Simulation summary

We ran DD-PBE0 on HSE06 geometries on the complex formed by a phosphorus-on-silicon substitution and interstitial hydrogen in alpha-quartz silica (space group No. 154) (charge -1, spin 1/2, about C1 symmetry, nucleus: O with 1 Si at 1.59 Å and 1 P at 1.72 Å, 1.72 Å from the atom with the most spin) (remark: this charge is never the stable one) and found that its isotropic ¹⁷O hyperfine coupling a is -71.9 MHz, its axial ¹⁷O hyperfine coupling b (A∥ = a + 2b) is -9.85 MHz, its quadrupole coupling eQVzz/h of ¹⁷O is -5.86 MHz and its net spin on the atom (in its Voronoi cell) is 0.070 electrons.